{"formula": "As3 Ga2 In1 (110) surface", "sg": "Cmc21, #36", "case": "4.0 Å thick", "xc": "DFT-PBEsol", "electron affinity [eV]": 3.6}
{"formula": "WC-type TaC", "sg": "P-6m2", "case": "neutral H interstitial, 36-atom cell, Ta-rich", "xc": "r2SCAN+SOC", "remark": "doubtful: it includes the strain energy of another functional's geometry", "defect formation energy [eV]": -0.2}
{"formula": "proustite (Ag3AsS3)", "case": "silicon-for-arsenic substitution (Si_As), substitution level 1/4", "xc": "DFT-PBEsol", "net spin moment of the cell [μB]": 0.908, "largest spin moment on one atom [μB]": 0.112}
{"formula": "Al1 In3 O6", "sg": "R3, #146", "case": "silicon-for-aluminum substitution (Si_Al), substitution level 1/4", "xc": "DFT-PBEsol", "remark": "doubtful: it includes the strain energy of another functional's geometry", "substitution energy [eV]": 1.5}
{"formula": "Co1 Ni1 Si4", "sg": "P4/mmm, #123", "case": "gold-for-nickel substitution (Au_Ni), substitution level 1/4", "xc": "DFT-PBEsol", "substitution energy [eV]": 2.3}
{"formula": "Ni1 O1 S1", "sg": "R3m, #160", "case": "2D sheet, 2-layer slab", "xc": "rev-vdW-DF2", "remark": "doubtful", "cleavage energy [J/m2]": 0.2}
{"formula": "ZrPtS2Se2", "sg": "Pm", "case": "sheet, 1 layer", "xc": "r2SCAN+D3(BJ)", "energy of formation [eV/atom]": -0.9}
{"formula": "S1 Sb4 Se1 Te4", "case": "2D sheet", "xc": "DFT-PBEsol", "remark": "doubtful", "ionization energy [eV]": 5.6}